Simulation summary

According to r2SCAN+rVV10, one C atom on free-standing graphene with a divacancy whose 4 rim atoms are replaced by N and O in turn (at a site where it displaces an atom of the sheet) (remark: bonds of the sheet break open) has a distance from the sheet's mid-plane of 0.34 Å, a lateral distance from the defect's centre of 1.96 Å, a shortest distance from the guest C to the sheet's O of 1.23 Å and a shortest distance from the guest C to the sheet's C of 1.47 Å.